Computed values

r²SCAN+rVV10 gives tetragonal Li₂MgI₄ in No. 121 a lowest Γ-point optical vibrational wavenumber of 42 cm-1, a highest phonon frequency at Γ with the non-analytical term correction of 340 cm-1 and an average frequency of the IR-active modes of 182 cm-1.
r²SCAN+rVV10 gives cubic ordered TlI₀.₅Cl₀.₅ in No. 225 a lowest Γ-point optical vibrational wavenumber of 39 cm-1, a highest phonon frequency at Γ with the non-analytical term correction of 126 cm-1 and an average frequency of the IR-active modes of 39 cm-1.
r²SCAN+rVV10 predicts that tetragonal CsLi₂PbCl₅ in No. 123 has a lowest Γ-point optical vibrational wavenumber of 39 cm-1, a highest phonon frequency at Γ with the non-analytical term correction of 401 cm-1 and an average frequency of the IR-active modes of 62 cm-1.
r²SCAN+rVV10 gives perovskite potassium magnesium fluoride a lowest Γ-point optical vibrational wavenumber of 165 cm-1 and a highest phonon frequency at Γ with the non-analytical term correction of 580 cm-1.
r²SCAN+rVV10 predicts that triclinic NaBeF₃ (sodium trifluoroberyllate) in No. 2 has a lowest Γ-point optical vibrational wavenumber of 51 cm-1 and a highest phonon frequency at Γ with the non-analytical term correction of 1040 cm-1.
r²SCAN+rVV10 predicts that ZrSnSe4 in Cmc21 has a lowest Γ-point optical vibrational wavenumber of 28 cm-1 and a highest phonon frequency at Γ with the non-analytical term correction of 302 cm-1.
r²SCAN+rVV10 predicts that orthorhombic Ba₃Br₅F in No. 38 has a lowest Γ-point optical vibrational wavenumber of 40 cm-1, a highest phonon frequency at Γ with the non-analytical term correction of 225 cm-1 and an average frequency of the IR-active modes of 60 cm-1.
r²SCAN+rVV10 gives orthorhombic LiCuZrS₃ in No. 63 a lowest Γ-point optical vibrational wavenumber of -73 cm-1 and a highest phonon frequency at Γ with the non-analytical term correction of 355 cm-1.